When substitutional B at the Σ5 (210)[001] symmetric tilt grain boundary in diamond-structure Si (charge 0, one solute atom per 0.99 nm²) is calculated with DFT-PBEsol (remark: not checked against measurements; a carrier is delocalized, so it depends on the cell's size), the segregation energy from a substitutional site in bulk Si (negative if bound) (most stable site) is -0.13 eV.